Computed values

When Y2AlH2 in Cmcm is calculated with TASK, the computed VBM–CBM gap is 0.00 eV.